Computed values

Crystal, Symmetry, Case, Functional, Remark, VBM depth below vacuum [eV]
ScAlO3 (010) surface, P21/m, 9.7 Å film, HSE06, -, 6.37
PbSn2Te3 (010) surface, Immm, 9.5 Å film, HISS+SOC, -, 4.47
ZrTi2Se6, C2/m, "2D sheet, 1 layer", r²SCAN+D3(BJ)-ATM, -, 5.50
In2Ga4Te3S3, Cm, "2D sheet, 1 layer", HSE06+D3(BJ), doubtful, 6.00
HgBiAs (11-20) surface, R3m, 8.0 Å film, HSE06, doubtful: this k-mesh is coarse for a metal, 4.58
PdGeS3, Cmc21, "2D sheet, 1 layer", HSE12, -, 6.60
ordered Ba0.5Sr0.5Te (11-20) surface, R-3m, 9.6 Å film, HSE06, -, 4.59
Ag2ZnSiO4 (100) surface, I-4, 7.4 Å film, r²SCAN, -, 6.54
ordered Hf0.25Zr0.5Ti0.25S2, P2, "2D sheet, 1 layer", TPSS, -, 6.34
ScSiSe3, -, "Ge(Si) in a sheet, 1 in 8", HISS, -, 7.14
Cd4HgSSe4, Imm2, "(100) surface, 6.4 Å film", HSE06, -, 6.07
KBr2 (010) surface, C2/m, 7.4 Å film, HSEsol, -, 6.68